First-principles data

Formula; Symmetry; Functional; Volume [Å³/atom]
tetragonal CsGe3Pt; I4mm, #107; DFT-LDA; 21.6
trigonal AlGaSb2; P3m1, #156; PET-OMAD-S (machine-learned potential); 28.8